r²SCAN+rVV10 predicts that hydroxylated monoclinic HfO2(-111), with 2.3 terminal OH and 2.3 bridging OH per nm², after adsorbing 6.1 HCl per nm² (1.31 nm² cell) (remark: from a provisional projection) has an avg. ICOHP (Hf–O back bonds, intact), before modification, surface Hf binding 1 added Cl of -4.82 eV and a mean ICOHP of the intact Hf–O back bonds after modification, for surface Hf bonded to 1 added Cl of -4.45 eV.
r²SCAN+rVV10 gives initially bare α-Al2O3(0001), after adsorbing 10.2 HBr per nm² (1.37 nm² cell) (remark: a rebuilt layer, which a real surface needn't reach; from a provisional projection) a mean ICOHP in the unmodified structure for the back bonds to O that remain intact when surface Al binds 1 added Br and is lifted of -6.94 eV and a bond-averaged ICOHP after modification between a lifted surface Al bound to 1 added Br and the O neighbours to which it is still back-bonded of -5.01 eV.
r²SCAN+rVV10 predicts that restructured a-SiO2 with OH groups after adsorption of 0.7 HF molecules per nm² (1.45 nm² surface cell) (remark: a rebuilt layer, which a real surface needn't reach; from a provisional projection; one patch of a glass that a learned potential made) has an avg. ICOHP (Si–O back bonds, intact), before modification, surface Si binding 1 added F of -8.39 eV and a mean ICOHP of the intact Si–O back bonds after modification, for surface Si bonded to 1 added F of -8.72 eV.
r²SCAN+rVV10 predicts that the initially bare surface of amorphous InGaZnO4 with sulfur replacing 6.0 oxygen atoms per square nanometer (1.16 nm² surface cell) (remark: a rebuilt layer, which a real surface needn't reach; from a provisional projection; one patch of a glass that a learned potential made) has an avg. ICOHP (Ga–O back bonds, intact), before modification, surface Ga binding 1 added S of -5.75 eV and a mean ICOHP of the intact Ga–O back bonds after modification, for surface Ga bonded to 1 added S of -5.89 eV.
r²SCAN+rVV10 gives hydroxylated wurtzite ZnO(0001), with 5.6 bridging OH per nm², after replacing 5.5 OH per nm² by F (1.08 nm² cell) (remark: from a provisional projection; the polar slab has an unscreened field) an avg. ICOHP (Zn–O back bonds, intact), before modification, surface Zn binding 1 added F of -2.12 eV and a mean ICOHP of the intact Zn–O back bonds after modification, for surface Zn bonded to 1 added F of -2.14 eV.
r²SCAN+rVV10 predicts that initially bare bixbyite In2O3(111), after replacing 10.1 O per nm² by 2 F each (1.78 nm² cell) (remark: a rebuilt layer, which a real surface needn't reach; from a provisional projection) has an avg. ICOHP (In–O back bonds, intact), before modification, surface In binding 2 added F of -3.55 eV and a mean ICOHP of the intact In–O back bonds after modification, for surface In bonded to 2 added F of -3.57 eV.
r²SCAN+rVV10 gives the clean (101) surface of anatase TiO2 with 0.9 O nm⁻² exchanged for Br at a ratio of 2 Br per O (1.16 nm² surface cell) (remark: from a provisional projection) an avg. ICOHP (Ti–O back bonds, intact), before modification, surface Ti binding 1 added Br of -4.33 eV and a mean ICOHP of the intact Ti–O back bonds after modification, for surface Ti bonded to 1 added Br of -4.40 eV.